Simulation summary

crystal, symmetry, method, remark, result
AlGeSe3, P-31m, r2SCAN+rVV10, -, "κ_lat along the a axis at 300 K from the phonon Boltzmann equation in r2SCAN 8.77 W/mK; κ_L along b at 300 K (r2SCAN, phonon BTE) 8.77 W/mK; lattice thermal conductivity κ_L in the c direction at 300 K from the phonon BTE with the r2SCAN functional 1.60 W/mK; thermal-conductivity-weighted median phonon mean free path at 300 K from r2SCAN BTE calculations 73.8 nm; r2SCAN-BTE orientationally averaged lattice thermal conductivity at 300 K in the isotopically pure limit 6.48 W/mK; Γ_4ph/Γ_total of heat-carrying phonons at 300 K (r2SCAN, BTE) 3.0 %"
HgZn3O4, Pmn2_1, DFT (r2SCAN), -, "κ_lat along the a axis at 300 K from the phonon Boltzmann equation in r2SCAN 4.65 W/mK; κ_L along b at 300 K (r2SCAN, phonon BTE) 3.48 W/mK; lattice thermal conductivity κ_L in the c direction at 300 K from the phonon BTE with the r2SCAN functional 5.41 W/mK; thermal-conductivity-weighted median phonon mean free path at 300 K from r2SCAN BTE calculations 13.1 nm; r2SCAN-BTE orientationally averaged lattice thermal conductivity at 300 K in the isotopically pure limit 4.64 W/mK; Γ_4ph/Γ_total of heat-carrying phonons at 300 K (r2SCAN, BTE) 20.0 %"
CaBe2As2, P-3m1, DFT (r2SCAN), -, "κ_lat along the a axis at 300 K from the phonon Boltzmann equation in r2SCAN 30.90 W/mK; κ_L along b at 300 K (r2SCAN, phonon BTE) 30.90 W/mK; lattice thermal conductivity κ_L in the c direction at 300 K from the phonon BTE with the r2SCAN functional 15.62 W/mK; thermal-conductivity-weighted median phonon mean free path at 300 K from r2SCAN BTE calculations 51.0 nm; r2SCAN-BTE orientationally averaged lattice thermal conductivity at 300 K in the isotopically pure limit 26.18 W/mK; Γ_4ph/Γ_total of heat-carrying phonons at 300 K (r2SCAN, BTE) 12.4 %"
AgZn2GaO4, I-42m, DFT (r2SCAN), -, "κ_lat along the a axis at 300 K from the phonon Boltzmann equation in r2SCAN 3.85 W/mK; κ_L along b at 300 K (r2SCAN, phonon BTE) 3.85 W/mK; lattice thermal conductivity κ_L in the c direction at 300 K from the phonon BTE with the r2SCAN functional 3.78 W/mK; thermal-conductivity-weighted median phonon mean free path at 300 K from r2SCAN BTE calculations 9.2 nm; r2SCAN-BTE orientationally averaged lattice thermal conductivity at 300 K in the isotopically pure limit 3.90 W/mK; Γ_4ph/Γ_total of heat-carrying phonons at 300 K (r2SCAN, BTE) 22.6 %"
AgCuHgSnS4, I-4, DFT (r2SCAN), without scattering by electrons, "κ_lat along the a axis at 300 K from the phonon Boltzmann equation in r2SCAN 1.06 W/mK; κ_L along b at 300 K (r2SCAN, phonon BTE) 1.06 W/mK; lattice thermal conductivity κ_L in the c direction at 300 K from the phonon BTE with the r2SCAN functional 0.86 W/mK; r2SCAN-BTE orientationally averaged lattice thermal conductivity at 300 K in the isotopically pure limit 1.00 W/mK; max. principal κ_L (300 K, BTE, r2SCAN) 1.06 W/mK"
OsSbTe, P2_1/c, r2SCAN+rVV10, -, "κ_lat along the a axis at 300 K from the phonon Boltzmann equation in r2SCAN 21.75 W/mK; κ_L along b at 300 K (r2SCAN, phonon BTE) 22.22 W/mK; lattice thermal conductivity κ_L in the c direction at 300 K from the phonon BTE with the r2SCAN functional 23.54 W/mK; thermal-conductivity-weighted median phonon mean free path at 300 K from r2SCAN BTE calculations 98.3 nm; r2SCAN-BTE orientationally averaged lattice thermal conductivity at 300 K in the isotopically pure limit 23.46 W/mK; Γ_4ph/Γ_total of heat-carrying phonons at 300 K (r2SCAN, BTE) 3.4 %"
MnGa2S4, I-4, DFT (r2SCAN), without scattering by spins, "κ_lat along the a axis at 300 K from the phonon Boltzmann equation in r2SCAN 10.07 W/mK; κ_L along b at 300 K (r2SCAN, phonon BTE) 10.07 W/mK; lattice thermal conductivity κ_L in the c direction at 300 K from the phonon BTE with the r2SCAN functional 14.62 W/mK; r2SCAN-BTE orientationally averaged lattice thermal conductivity at 300 K in the isotopically pure limit 11.72 W/mK; max. principal κ_L (300 K, BTE, r2SCAN) 14.62 W/mK"
CdBeS2, Pna2_1, DFT (r2SCAN), -, "κ_lat along the a axis at 300 K from the phonon Boltzmann equation in r2SCAN 6.98 W/mK; κ_L along b at 300 K (r2SCAN, phonon BTE) 8.35 W/mK; lattice thermal conductivity κ_L in the c direction at 300 K from the phonon BTE with the r2SCAN functional 7.67 W/mK; thermal-conductivity-weighted median phonon mean free path at 300 K from r2SCAN BTE calculations 244.2 nm; r2SCAN-BTE orientationally averaged lattice thermal conductivity at 300 K in the isotopically pure limit 7.87 W/mK; Γ_4ph/Γ_total of heat-carrying phonons at 300 K (r2SCAN, BTE) 8.3 %"
AgPN2, I-42d, DFT (r2SCAN), -, "κ_lat along the a axis at 300 K from the phonon Boltzmann equation in r2SCAN 15.03 W/mK; κ_L along b at 300 K (r2SCAN, phonon BTE) 15.03 W/mK; lattice thermal conductivity κ_L in the c direction at 300 K from the phonon BTE with the r2SCAN functional 14.66 W/mK; thermal-conductivity-weighted median phonon mean free path at 300 K from r2SCAN BTE calculations 119.3 nm; r2SCAN-BTE orientationally averaged lattice thermal conductivity at 300 K in the isotopically pure limit 14.96 W/mK; Γ_4ph/Γ_total of heat-carrying phonons at 300 K (r2SCAN, BTE) 21.0 %"
BaBi2O4, C2/m, r2SCAN+rVV10, -, "κ_lat along the a axis at 300 K from the phonon Boltzmann equation in r2SCAN 0.93 W/mK; κ_L along b at 300 K (r2SCAN, phonon BTE) 5.04 W/mK; lattice thermal conductivity κ_L in the c direction at 300 K from the phonon BTE with the r2SCAN functional 1.31 W/mK; thermal-conductivity-weighted median phonon mean free path at 300 K from r2SCAN BTE calculations 10.2 nm; r2SCAN-BTE orientationally averaged lattice thermal conductivity at 300 K in the isotopically pure limit 2.43 W/mK; Γ_4ph/Γ_total of heat-carrying phonons at 300 K (r2SCAN, BTE) 8.8 %"
SnGe3Te4, R3m, r2SCAN+rVV10, -, "κ_lat along the a axis at 300 K from the phonon Boltzmann equation in r2SCAN 2.51 W/mK; κ_L along b at 300 K (r2SCAN, phonon BTE) 2.51 W/mK; lattice thermal conductivity κ_L in the c direction at 300 K from the phonon BTE with the r2SCAN functional 2.03 W/mK; thermal-conductivity-weighted median phonon mean free path at 300 K from r2SCAN BTE calculations 10.4 nm; r2SCAN-BTE orientationally averaged lattice thermal conductivity at 300 K in the isotopically pure limit 2.38 W/mK; Γ_4ph/Γ_total of heat-carrying phonons at 300 K (r2SCAN, BTE) 14.0 %"
IO3, P-1, r2SCAN+D4, -, "κ_lat along the a axis at 300 K from the phonon Boltzmann equation in r2SCAN 1.88 W/mK; κ_L along b at 300 K (r2SCAN, phonon BTE) 4.93 W/mK; lattice thermal conductivity κ_L in the c direction at 300 K from the phonon BTE with the r2SCAN functional 3.68 W/mK; Γ_4ph/Γ_total of heat-carrying phonons at 300 K (r2SCAN, BTE) 5.2 %; thermal-conductivity-weighted median phonon mean free path at 300 K from r2SCAN BTE calculations 23.1 nm; r2SCAN-BTE orientationally averaged lattice thermal conductivity at 300 K in the isotopically pure limit 3.36 W/mK"
Mg3CdS4, P-43m, DFT (r2SCAN), -, "κ_lat along the a axis at 300 K from the phonon Boltzmann equation in r2SCAN 12.83 W/mK; κ_L along b at 300 K (r2SCAN, phonon BTE) 12.83 W/mK; lattice thermal conductivity κ_L in the c direction at 300 K from the phonon BTE with the r2SCAN functional 12.83 W/mK; thermal-conductivity-weighted median phonon mean free path at 300 K from r2SCAN BTE calculations 91.7 nm; r2SCAN-BTE orientationally averaged lattice thermal conductivity at 300 K in the isotopically pure limit 13.27 W/mK; Γ_4ph/Γ_total of heat-carrying phonons at 300 K (r2SCAN, BTE) 10.8 %"
AgCuZnSnTe4, I-4, r2SCAN+rVV10, without scattering by electrons, "κ_lat along the a axis at 300 K from the phonon Boltzmann equation in r2SCAN 3.53 W/mK; κ_L along b at 300 K (r2SCAN, phonon BTE) 3.53 W/mK; lattice thermal conductivity κ_L in the c direction at 300 K from the phonon BTE with the r2SCAN functional 2.94 W/mK; r2SCAN-BTE orientationally averaged lattice thermal conductivity at 300 K in the isotopically pure limit 3.37 W/mK; max. principal κ_L (300 K, BTE, r2SCAN) 3.53 W/mK"
MgZnPtO4, Imma, DFT (r2SCAN), -, "κ_lat along the a axis at 300 K from the phonon Boltzmann equation in r2SCAN 26.79 W/mK; κ_L along b at 300 K (r2SCAN, phonon BTE) 49.27 W/mK; lattice thermal conductivity κ_L in the c direction at 300 K from the phonon BTE with the r2SCAN functional 28.76 W/mK; thermal-conductivity-weighted median phonon mean free path at 300 K from r2SCAN BTE calculations 198.6 nm; r2SCAN-BTE orientationally averaged lattice thermal conductivity at 300 K in the isotopically pure limit 35.74 W/mK; Γ_4ph/Γ_total of heat-carrying phonons at 300 K (r2SCAN, BTE) 5.8 %"
AgCuHgGeSe4, I-4, r2SCAN+rVV10, without scattering by electrons, "κ_lat along the a axis at 300 K from the phonon Boltzmann equation in r2SCAN 0.64 W/mK; κ_L along b at 300 K (r2SCAN, phonon BTE) 0.64 W/mK; lattice thermal conductivity κ_L in the c direction at 300 K from the phonon BTE with the r2SCAN functional 0.51 W/mK; r2SCAN-BTE orientationally averaged lattice thermal conductivity at 300 K in the isotopically pure limit 0.60 W/mK; max. principal κ_L (300 K, BTE, r2SCAN) 0.64 W/mK"